1. NaCl-type indium monotelluride, substitutional lead on the indium site, 1 in 16: HSE06 hybrid DFT substitution energy -0.01 eV
2. Mo2 Nb3 W1 (Imma, no. 74): DFT (PBEsol) density of states within about 0.4 eV of the Fermi level 0.664 states/eV per atom, shear modulus (Hill average) 87.82 GPa, Young's modulus (Hill average) 234.7 GPa, Poisson's ratio (Hill average) 0.336, longitudinal speed of sound in a polycrystal 5.668 km/s, transverse speed of sound in a polycrystal 2.816 km/s
3. Al6 Co1 Cu2 Ir1 (P3m1, no. 156), neutral copper-on-cobalt antisite defect, 40-atom cell, from the pure elements: r2SCAN meta-GGA defect formation energy 0.33 eV
4. H2 Pd1 Rb2 (I4/mmm, no. 139), (0 0 1)-oriented surface, 12.7 Å film: HSE06 hybrid DFT distance between the film's outermost nuclei 9.972 Å, shortest distance between two atoms 1.694 Å
5. In1 Mg8 (I4/mmm, no. 139), neutral interstitial oxygen, 27-atom cell, Mg-rich: MACE-MPA-0 (machine-learned potential) defect formation energy -4.47 eV
6. Fe2 Ge1 (I4/mmm, no. 139), (1 0 0)-oriented surface, 7.6 Å film: r2SCAN meta-GGA density of states within about 0.2 eV of the Fermi level 0.525 states/eV per atom, spin polarisation near the Fermi level -27.12 %, largest spin moment on one atom 2.920 μB
7. Pt2NiCu5 (Pbam), neutral Cu-on-Ni antisite, 32-atom cell: r²SCAN+rVV10 density of states within about 0.4 eV of the Fermi level 0.633 states/eV per atom
8. Al4 Nb2 Y1 (I4/mmm, no. 139), substitutional tungsten on the niobium site, 1 in 8: r2SCAN meta-GGA density of states within about 0.4 eV of the Fermi level 0.472 states/eV per atom